DFT results

* nitrided SiO2 on the 4H-SiC{0001} faces, Si atom (bonded to 3 O at 1.59 to 1.65 Å and 1 N at 1.72 Å; 3.5 Å from the defect's centre; 1.7 Å into the amorphous SiO2 from the interface at the Si face (0001) of 4H-SiC) at interstitial H (charge +1; 1.4 Å into the amorphous SiO2 from the interface at the Si face (0001) of 4H-SiC) in a stack: HSE06 ΔSCF (remark: atoms' shifts narrowly missed their lab check; one small model of the interface; the frozen core made Si's shifts 12% too large in test molecules) Si 2p CLS vs. the same atom with the defect absent 0.49 eV
* SiO2/Si(001), Si atom (bonded to 1 P at 2.29 Å and 3 Si at 2.33 to 2.36 Å; bonded to the added P; 2.5 Å into the Si from the interface) at a Si dangling bond (backed by two Si and one O) with P in place of the Si (charge 0; 1.1 Å into the Si from the interface) in a stack: PBEsol ΔSCF on HSE06 geometries (remark: atoms' shifts narrowly missed their lab check; one small model of the interface; the frozen core made Si's shifts 12% too large in test molecules) Si 2p CLS vs. the same atom with the defect absent 0.24 eV, initial-state Si 2p binding energy shift relative to the same atom in the defect-free structure 0.28 eV, final-state contribution to the Si 2p core-level shift relative to the same atom without the defect -0.04 eV